First-principles data

YLuAl6 [P-6m2, hexagonal] / DFT-r2SCAN / phonon-limited in-plane resistivity ρ_ab at 300 K 22.70 μΩ cm / phonon-limited resistivity along the c axis at 300 K 10.38 μΩ cm / EPC constant λ 0.309 / 300 K electron mean free path 11.29 nm